Calculated properties

| formula | symmetry | case | method | remark | result |
|---|---|---|---|---|---|
| TmLuCl6(01-12) slab | R-3 | - | r2SCAN meta-GGA | - | adsorption energy of CO calculated with this run's functional -0.64 eV |
| Cu2CdSiTeS3 | Cm | - | r2SCANh | - | computed minimum direct energy gap 1.76 eV; bandgap calculated with spin–orbit coupling (SOC) 1.67 eV; density 4.83 g/cc; ΔE vs. competing phases 52 meV per atom |
| Sc4TaC4 | C2/m | element: C, hole: whole | r2SCAN, with a whole hole | may be 1 to 2 eV off in a magnet with no gap | C K-edge E0 (first inflection, FCH) 281.0 eV; energy of the first absorption maximum at the carbon K edge in the full-core-hole (FCH) approximation 285.8 eV; C K-edge XAS energy at maximum intensity, E_max (FCH) 285.8 eV |
| HfMnSi(013) slab | Pnma | - | r2SCAN meta-GGA | - | surface energy σ 2.2 J/m² |
| AcTh2NbO8 | I-42m | - | r2SCAN meta-GGA | - | density 8.31 g/cc; ΔE vs. competing phases 96 meV per atom; cohesive energy per atom 7.43 eV per atom |
| CsPrTeCl2 | Pnma | - | r2SCAN+rVV10 | - | effective mass of electrons 0.82 m0 |
| Fe3Sn7 | Im-3m | - | r2SCAN meta-GGA | - | volume per atom 21 A^3/atom |
| LaZnPO | P4/nmm | - | r2SCAN+rVV10 | - | bulk modulus B0 83 GPa |